Calculated properties

| formula | symmetry | system | theory | remark | result | experiment |
|---|---|---|---|---|---|---|
| colquiriite lithium calcium hexafluoroaluminate | - | +1.5% equibiaxial strain in (0001), other strain components zero | HSE06@PBE | - | calculated electronic band gap 9.97 eV | unstrained LiCaAlF6 (Li2ZrF6 type, P-31c): band gap = 12.65 eV |
| HgCdSe2 | P3m1 | at 1 GPa | PBE0 | - | calculated electronic band gap 1.22 eV | - |
| Mo2 P4 Ta1 W1 | Pmm2 | +1.6% equibiaxial strain in (001) | revPBE+SOC | - | calculated electronic band gap 0.00 eV | - |
| Nb2 O10 Zr3 | C2/m | uniaxial strain ∥ [100]: -1.6% | PBEsol | doubtful: the average over energy may be far from the value at the Fermi level itself, and can even change the other way | electronic DOS in a window of about ±0.4 eV centered on the Fermi energy 0.484 states/eV per atom | - |
| Br4 Cu1 Sb1 | P2/m | - | vdW-DF2 | doubtful | electron band mass 0.55 mₑ | - |
| Bi2InSbTe6 | - | sheet | r2SCAN | doubtful | valence band maximum below the vacuum level 5.43 eV | - |
| ordered W0.5Mo0.5S2 | P-6m2 | - | rev-vdW-DF2 | - | Hill-averaged shear modulus GH 41.91 GPa; Young's modulus (Voigt–Reuss–Hill average) 101.6 GPa; elastic constant C11 233.6 GPa; elastic constant C12 54.81 GPa; elastic constant C13 10.96 GPa | - |
| SnZrSe4 | P-3m1 | - | rev-vdW-DF2 | - | cell volume per atom 25.8 A^3/atom | - |
| MgZnSe2 | Pmn21 | - | PBEsol | - | bulk modulus B 56 GPa | - |
| t-tellurium | - | -1% equibiaxial strain in (0001) | PBE | - | unit-cell parameter a 4.465 angstrom; c-axis lattice parameter 5.998 angstrom; crystal density 6.137 g/cm³; mean nearest-neighbour (NN) spacing 2.900 angstrom; d_min(Te–first shell) 2.900 angstrom; longest Te–neighbour distance in the first coordination sphere 3.479 angstrom | unstrained Te (A8, P3121): a = 4.45, c = 5.88 Å; unstrained Te (hexagonal-rhombohedral, P3121): density = 6.24 g/cm³ (293 K) |
| HfTa2NbO8 | Imm2 | +1.6% biaxial strain in the (100) plane | r2SCAN | - | electronic DOS in a window of about ±0.4 eV centered on the Fermi energy 0.289 states/eV per atom; strain-induced change in total energy 9.576 meV per atom; mean in-plane stress (negative in compression) 8.016 GPa | - |
| Ir1 Pd3 | P-6m2 | - | SCAN | - | density of states at the Fermi level 1.677 states/eV per atom | - |
| Al3 In1 Mg2 O8 | Cm | - | PBEsol | - | orientationally averaged effective hole mass (harmonic average) 3.594 mₑ | - |
| B2 LuAg | - | - | MACE-MPA-0 (machine-learned potential) | - | cell volume per atom 22.7 A^3/atom | - |
| Cd1 Mg1 S1 Se1 | Pmm2 | uniaxial strain ∥ [010]: +1% | PBEsol | - | unit-cell parameter a 4.170 angstrom; b 4.210 angstrom; c-axis lattice parameter 17.38 angstrom; crystal density 4.044 g/cm³; mean nearest-neighbour (NN) spacing 2.521 angstrom; d_min(Mg–first shell) 2.463 angstrom | - |
| C2 N3 Nb5 | R-3m | - | PBEsol | doubtful: it includes the strain energy of another functional's geometry | formation enthalpy -1.02 eV per atom | - |
| niobium stannide | Pm-3m | under +2.4% shear between [001] and [110] | PBEsol | - | electronic DOS in a window of about ±0.2 eV centered on the Fermi energy 0.994 states/eV per atom; strain-induced change in total energy 2.886 meV per atom; shear stress σs 2.098 GPa | - |
| ordered Sn0.125Si0.875 | R3 | pressurized to 4.5 GPa | PBEsol | - | ΔV/V0 -4.978 % | - |
| Hf2 Sb2 Se1 Te1 | P21/m | pressurized to 3 GPa | PBEsol | - | cell volume per atom 23.5 A^3/atom | - |
| MgCuGaAl3O8 | R3m | - | PBEsol | - | crystal density 4.477 g/cm³; mean nearest-neighbour (NN) spacing 1.928 angstrom; unit-cell parameter a 5.740 angstrom; c-axis lattice parameter 14.29 angstrom; average nearest-neighbor distance at the 4-coordinate Cu site 1.959 angstrom | - |
| Ge1 Li1 N1 O1 | Pca21 | - | PBE+D3(BJ) | - | cell volume per atom 11.0 A^3/atom | - |
| Bi1 O3 Ru1 | R3m | at the lattice parameters of BiAlO3 | PBE | - | electronic DOS in a window of about ±0.2 eV centered on the Fermi energy 0.646 states/eV per atom; spin polarization near the Fermi level -5.74 % | - |
| sinoite (disilicon dinitride oxide) | - | -3% equibiaxial strain in (010) | PBE | - | calculated minimum vertical band gap 5.576 eV | - |
| N3 V1 Zr2 | C2/m | +2% equibiaxial strain in (001) | PBEsol | - | electronic DOS in a window of about ±0.4 eV centered on the Fermi energy 0.452 states/eV per atom; maximum atom-resolved spin moment 1.526 μ_B; strain-induced change in total energy 14.64 meV per atom; mean in-plane stress (negative in compression) 10.58 GPa | - |
| Au1 Bi2 Mg4 Sb3 | Pm | - | LDA | doubtful: it includes the strain energy of another functional's geometry | formation enthalpy -0.03 eV per atom | - |
| GaAlAsSb | P3m1 | - | PET-OMAD-S (machine-learned potential) | - | cell volume per atom 25.6 A^3/atom | - |
| Cd2 Mg1 O4 Zn1 | P3m1 | -1.5% equibiaxial strain in (11-20), other strain components zero | PBE | - | mean nearest-neighbour (NN) spacing 2.027 angstrom; d_min(Mg–first shell) 1.944 angstrom; longest Mg–neighbour distance in the first coordination sphere 2.043 angstrom | - |
| Al1 F1 Pb1 S2 | P4/mmm | - | revPBE | - | formation enthalpy -1.25 eV per atom | - |
| Au2 Mn1 | I4/mmm | - | PBE | without LO-TO splitting | highest Γ-point phonon frequency 174 cm-1 | - |
| Ag1 Cu5 Sn2 | Pm | - | LDA | - | cell volume per atom 14.2 A^3/atom | - |
| CsCl-type caesium auride | Pm-3m | - | r2SCAN | - | Hill-averaged shear modulus GH 8.03 GPa; Young's modulus (Voigt–Reuss–Hill average) 20.23 GPa; elastic constant C11 22.33 GPa; elastic constant C12 9.87 GPa; elastic constant C44 9.51 GPa | - |
| Fe3 Ga8 Y3 | Immm | - | PBE | - | maximum atom-resolved spin moment 2.400 μ_B | - |